DFT (PBEsol) predicts that the band of the Si-O stretch of O bonded to Mo and Si (mixed with the Mo-O stretch of O bonded to Mo and Si; one mode per cell) at the reacting site after the step O-MoCl4* + NH3 → O-MoCl3(NH2)* + HCl (earlier: MoCl5 binds at O-H and loses Cl as HCl) on α-cristobalite SiO2(101) with 4.9 single silanols per nm² (1.6 nm² cell) (remark: the product may have lower forms) has an avg. bond length (stretching bonds) of 1.670 Å.